We ran r2SCAN meta-GGA on YNi4As2 [R-3m] and found that its minimum Ni–As interatomic distance is 2.33 Å and its minimum Y–As interatomic distance is 2.94 Å. We ran r2SCAN meta-GGA on Hf4BiSbAs2 [P-6m2] and found that its atomic volume is 22 Å^3/atom. We ran r2SCAN meta-GGA on La12Ni6Al [Im-3] and found that its unscreened Drude plasma frequency ħω_p is 2.14 eV, its position of the lowest plasmon resonance is 10.83 eV, its Q_LSP (−ε′/ε″) at 633 nm is 0.38, its solar absorptance αs (opaque) is 37 %, its visible light transmittance of a 10 nm film is 26 % and its ⟨ε2^inter⟩ (800–2500 nm) is 51. When Cu3Zn3Ga [Cmmm] is calculated with r2SCAN meta-GGA, the atomic volume is 14 Å^3/atom. We ran r2SCAN meta-GGA on Hf2TiCu [P4/mmm] and found that its g(EF) is 0.75 per eV per atom. When NaSr2BiS4 [Imma] is calculated with r²SCAN+rVV10, the average Na Bader charge is 0.86 e, the average Sr Bader charge is 1.51 e, the average Bi Bader charge is 1.39 e and the average S Bader charge is -1.32 e. We ran r2SCAN meta-GGA on HfZr2TiCu2 [P4mm] and found that its interband ε2 at 3 eV is 12 and its interband ε2 at 5 eV is 10. When cubic Laves phase UMn2 is calculated with r2SCAN meta-GGA, the plasma frequency is 2.88 eV, the rms band velocity at the Fermi level is 2.24 ×10⁵ m/s, the resistivity–mean free path product (ρλ) is 14.9 ×10⁻¹⁶ Ω m² and the charge-current spin polarization Pj is -7 %. When C8H24As6BiN2RbS12 [R-3] is calculated with r²SCAN shifted to the HSE06 gap + spin-orbit coupling, the refractive index at 589 nm (E ⊥ c) is 2.68 and the refractive index n in the crystallographic c direction at λ = 589 nm is 2.28. When the 119Sn Mössbauer effect in MgAg8Sn2 [C2/m] is calculated with r2SCAN meta-GGA, the isomer shift at Sn nuclei (CaSnO3 or SnO2 standard) is 2.23 mm/s, the Sn quadrupole splitting is -0.30 mm/s, the principal EFG component Vzz at the Sn site is 3.25 ×10²¹ V/m² and the quadrupole asymmetry parameter for tin is 0.82. We ran r²SCAN+rVV10 on K3Y3ZrSe8 [R-3m] and found that its electron effective mass for density of states calculations is 0.81 m0, its effective conduction band density of states (300 K) is 1.8e+19 cm^-3, its ΔE to next CB is 0.12 eV, its hole effective mass mp* is 0.70 m0, its valence-band density-of-states effective mass is 1.6 m0 and its NV (300 K) is 5.1e+19 cm^-3. We ran r2SCAN meta-GGA on Sc6Fe2Ga [Immm] and found that its magnetic polarization J is 0.13 T and its Fermi-level spin polarization is -15 %. When GaCrV3Se8 [R3m] is calculated with r2SCAN meta-GGA, the conduction-band effective mass is 0.42 m0. We ran r2SCAN meta-GGA on BiMg2SbO6 [R3] and found that its electron effective mass for density of states calculations is 0.85 m0, its effective conduction band density of states (300 K) is 2e+19 cm^-3, its ΔE to next CB is 2.20 eV, its hole effective mass mp* is 3.0 m0, its valence-band density-of-states effective mass is 9.0 m0 and its NV (300 K) is 6.8e+20 cm^-3. When Y3FeZn [C2/m] is calculated with r2SCAN meta-GGA, the calculated bandgap is 0.0 eV. When YNi2Sn3 [I4/mmm] is calculated with r2SCAN meta-GGA, the calculated bandgap is 0.0 eV. When YRu2Ge3 [Cmcm] is calculated with r2SCAN meta-GGA, the ⟨ε2^inter⟩ (800–2500 nm) is 26. When MgIr2Zn3Si2 [P3m1] is calculated with r2SCAN meta-GGA, the real relative permittivity (n² − k²) at 633 nm is 4.7 and the imaginary relative permittivity (2nk) at 633 nm is 11. When Cs2MgPd3F12 [R-3m] is calculated with r2SCAN meta-GGA, the minimum Mg–F interatomic distance is 1.97 Å, the minimum Pd–F interatomic distance is 2.00 Å and the minimum Cs–F interatomic distance is 3.21 Å. We ran r2SCAN meta-GGA on barium hexafluorostannate (BaSnF6) [R-3] and found that its modulus of rigidity is 26.3 GPa, its Young's modulus is 65.6 GPa, its Poisson's ratio ν is 0.25, its mass density is 5.25 g/cc, its bulk modulus under hydrostatic loading is 42.7 GPa and its Ranganathan–Ostoja-Starzewski anisotropy index is 0.77. When BaAu3Al4 [P4/mmm] is calculated with r2SCAN meta-GGA, the unscreened Drude plasma frequency ħω_p is 5.66 eV, the lowest bare plasma energy over all polarisations is 3.92 eV, the position of the lowest plasmon resonance is 12.60 eV, the Q_LSP (−ε′/ε″) at 633 nm is 0.82, the solar absorptance αs (opaque) is 33 % and the visible light transmittance of a 10 nm film is 43 %. We ran r2SCAN meta-GGA on Mg4Pd2Zn3 [P-3m1] and found that its unscreened Drude plasma frequency ħω_p is 7.18 eV, its lowest bare plasma energy over all polarisations is 6.37 eV, its position of the lowest plasmon resonance is 12.07 eV, its Q_LSP (−ε′/ε″) at 633 nm is 0.23, its solar absorptance αs (opaque) is 25 % and its visible light transmittance of a 10 nm film is 17 %. When Ba7In4 [P-6m2] is calculated with r2SCAN meta-GGA, the mean Bader basin volume V_Bader of Ba is 38.5 Å³ and the mean Bader basin volume V_Bader of In is 57.6 Å³. We ran r²SCAN+rVV10 on Rb2ZnNp2S6 [C2/m] and found that its unsigned on-site spin magnetic moment (Np, w/ SOC) is 2.75 μ_B. When Ag3AmSe3 [R-3] is calculated with r2SCAN meta-GGA, the silver 4d density of states at the Fermi energy per eV per silver atom is 0.069, the americium 6d density of states at the Fermi energy per eV per americium atom is 0.053, the americium 5f density of states at the Fermi energy per eV per americium atom is 1.82 and the selenium 4p density of states at the Fermi energy per eV per selenium atom is 0.30. We ran r²SCAN+rVV10 on potassium tetrachlorozincate (K2ZnCl4) [Pna21] and found that its hole mass parallel to the c-axis is 0.58 m0, its a-axis hole effective mass is 8.2 m0 and its effective mass of holes in the b direction is 11 m0. When Cs8Sb2Te [Immm] is calculated with r²SCAN+rVV10, the electron effective mass for density of states calculations is 0.32 m0, the effective conduction band density of states (300 K) is 4.4e+18 cm^-3, the ΔE to next CB is 0.68 eV, the hole effective mass mp* is 1.6 m0, the valence-band density-of-states effective mass is 2.4 m0 and the NV (300 K) is 9.4e+19 cm^-3. We ran r2SCAN meta-GGA on Ti4C2AsS [P-6m2] and found that its ⟨ε2^inter⟩ (800–2500 nm) is 31. When Cd2ScPaO6 [R3] is calculated with HSE06 hybrid DFT, the calculated bandgap is 4.1 eV. When CuGaAl [P4/nmm] is calculated with r2SCAN meta-GGA, the minimum Cu–Al interatomic distance is 2.47 Å and the minimum Cu–Ga interatomic distance is 2.49 Å. When Sc3AsO7 [C2221] is calculated with r2SCAN meta-GGA, the E_hull is 18 meV atom⁻¹, the cohesive energy Ec is 6.25 eV per atom and the mass density is 4.57 g/cc. We ran r2SCAN meta-GGA on Sc2Ti2Sn2N [I4/mmm] and found that its mean Bader basin volume V_Bader of Sc is 12.1 Å³, its mean Bader basin volume V_Bader of Ti is 11.3 Å³, its mean Bader basin volume V_Bader of Sn is 35.0 Å³ and its mean Bader basin volume V_Bader of N is 12.4 Å³.